Calculated properties

DFT-r2SCAN predicts that ZnRu2O5 (Pmn21) has an enthalpy of formation of -1.28 eV atom⁻¹.
r2SCANh gives Li2Cr2B4O9(OH)3 (P1) a magnetic moment per atom of 0.00 μ_B/atom.
As measured, Mn3Ir (Pm-3m) has a density of 11070 kg/m³ (L12 (AuCu3 type)). DFT-r2SCAN gives L12 Mn3Ir (Pm-3m) a ρ of 10.66 g/cm3, a formation energy with respect to competing phases of -57 meV atom⁻¹, a cohesion energy of 4.57 eV atom⁻¹ and a D(EF) of 0.37 per eV per atom.
r2SCAN+rVV10 gives Au2ZrOSe4 (P21/m) an average volume per atom of 20.9 Å^3/atom.
DFT-r2SCAN predicts that TaV2Al (P4/mmm) has a ρ of 8.25 g/cm3, a cohesion energy of 5.44 eV atom⁻¹ and a D(EF) of 0.462 per eV per atom.
DFT-r2SCAN gives V2NiCu (Pm) an enthalpy of formation of -0.09 eV atom⁻¹.
DFT-r2SCAN predicts that WRe3C4 (P-6m2) has an enthalpy of formation of 0.08 eV atom⁻¹.
DFT-r2SCAN predicts that InWO3 (Pm-3m) has an average volume per atom of 12.6 Å^3/atom.
HSE06 with spin-orbit coupling gives HgB3H2 (Fmmm) a decrease in the HSE06 bandgap on including SOC of 0.00 eV.
DFT-r2SCAN gives CoNi3Si2 (Pmn21) a bulk elastic modulus of 218 GPa.
DFT-r2SCAN predicts that the (211) surface of HgCd2 (I4/mmm) has a specific surface energy of 0.49 J m-2.
DFT-r2SCAN predicts that the Fe8Al(11-20) surface (R-3) has a specific surface energy of 2.56 J m-2.
optB86b-vdW predicts that W4Sb2Se11 (R3) has an enthalpy of formation of -0.41 eV atom⁻¹.
DFT-r2SCAN gives the (100) surface of CsAuI4O12 (P-1) an ionization potential of 7.00 eV.
DFT-r2SCAN gives Cr2Mo3N6 (Cm) a ρ of 7.19 g/cm3, a formation energy with respect to competing phases of -58 meV atom⁻¹ and a cohesion energy of 5.51 eV atom⁻¹.
r2SCANh predicts that PdTiO4 (Cmmm) has a calculated band gap of 0.89 eV.
DFT-r2SCAN predicts that the (001) surface of Co3Ga (P4/mmm) has an electron work function of 4.57 eV.
DFT-r2SCAN gives Fe2CoB2 (P4/mbm) a magnetic moment per atom of 1.24 μ_B/atom.
DFT-r2SCAN gives In3Mo4N8 (P63/mmc) a magnetic moment per atom of 0.00 μ_B/atom.
r2SCAN+rVV10 gives TlGaSe2 (thallium gallium selenide) (C2/c) an enthalpy of formation of -0.62 eV atom⁻¹.
HSE06+TS (on r2SCAN+rVV10's structures) predicts that Ge3TaSb23Se43 (R3) (scheme: MBD-FI, parts: layers) has a HSE06+TS exfoliation energy of 2.5 meV/Å^2.
DFT-r2SCAN predicts that PaSc3Ir3PtSb3Te (R3m) has a ρ of 10.27 g/cm3 and a cohesion energy of 5.67 eV atom⁻¹.
DFT-r2SCAN predicts that Zn2Ru2O5 (P-1) has an enthalpy of formation of -1.09 eV atom⁻¹.
DFT-r2SCAN gives Pd2O3 (dipalladium trioxide) (Cmmm) a ρ of 7.62 g/cm3, a cohesion energy of 3.85 eV atom⁻¹ and a D(EF) of 0.296 per eV per atom.